First-principles data

MgCu2SiTe3Se (Cm)
functional: PBEsol
remark: without LO-TO splitting
maximum zone-center phonon frequency (no LO-TO splitting): 366 cm-1